Simulation summary

r2SCAN meta-GGA gives Ca<sub>4</sub>PtCu (C2/c) a states at Fermi level with spin-orbit coupling of 0.56 per eV per atom and a cohesive energy with spin-orbit coupling of 3.27 eV/atom.

r2SCAN meta-GGA gives TaVAl (Amm2) a log moment slope with log volume of 7.30 and a hydrostatic bulk modulus of 173 GPa.

r2SCAN meta-GGA predicts that Ca<sub>2</sub>CuAu (P2<sub>1</sub>/m) has a formation energy of -0.49 eV/atom.

r2SCAN with spin–orbit coupling predicts that Rh<sub>3</sub>InSnS<sub>2</sub> (R-3m) has a valence spin splitting of 0.00 meV, a valence spin splitting coefficient α of 0.00 eV Å, a conduction spin splitting of 0.00 meV and a conduction spin splitting coefficient α of 0.00 eV Å.